First-principles data

Task: estimate the r²SCAN+rVV10 with HSE06 band edges result for MoTeSe on WSeS (remark: this method failed a lab check: barrier for holes).
Answer: hole barrier from the lower sheet into the upper -0.122 eV

Q: What does r²SCAN+rVV10 with HSE06 band edges give for WSi2N4 on SnSe2 (remark: unreliable, as it has next to no gap; this method failed a lab check: barrier for holes)?
A: The hole barrier from the lower sheet into the upper is -0.788 eV.

Task: estimate the r²SCAN+rVV10 with HSE06 band edges result for a PtSeS/Mo$_{0.25}$W$_{0.75}$Te$_2$ van der Waals heterostructure (remark: this method failed a lab check: barrier for holes).
Answer: hole barrier from the lower sheet into the upper 1.735 eV

Q: What does r²SCAN+rVV10 with HSE06 band edges give for a TiNBr/MoSe$_2$ van der Waals heterostructure (remark: unreliable, as it has next to no gap; this method failed a lab check: barrier for holes)?
A: The hole barrier from the lower sheet into the upper is 1.333 eV.